We ran GGA-PBEsol on In<sub>4</sub>P<sub>3</sub>As (space group No. 160) and found that its softest optical mode frequency at q = 0 (negative if unstable) is 38.28 1/cm, its average κ<sub>L</sub> at 300 K is 28.18 W/(m·K), its c-axis lattice thermal conductivity at 300 K is 27.98 W/(m·K) and its κ<sub>l</sub>,avg (300 K, no isotope scattering) is 28.30 W/(m·K).
We ran MS-B86bl on ZrGa<sub>2</sub>Ge (space group No. 123) and found that its average volume per atom is 17.5 A^3/atom.